crystal  symmetry  theory  permittivity at 633 nm (ε1)  permittivity at 633 nm (ε2)
BaAgAu  P-6m2  DFT-r2SCAN  -6.4  16
Y2Pd2Sn  C2/c  DFT-r2SCAN  -5.2  18
BaAu2ZnGa  I-4m2  DFT-r2SCAN  -11  23
Bi5Rh2O12  C2/m  DFT-r2SCAN  4.8  1.9
Cr3Rh2Ir3  Immm  DFT-r2SCAN  -3.5  37
Ca8Pt2In  C2/m  DFT-r2SCAN  -7.8  11
Mg4Pd2Ga5  P2/m  DFT-r2SCAN  -21  19
AgInSn2  R3m  DFT-r2SCAN  -19  18
MoPd2Si3  Pmc21  DFT-r2SCAN  11  18
MgZn4Ga4  I4/mmm  DFT-r2SCAN  -34  29
URu2Rh  P4/mmm  DFT-r2SCAN  -0.40  42
ScPdZn11  C2/m  DFT-r2SCAN  -6.9  19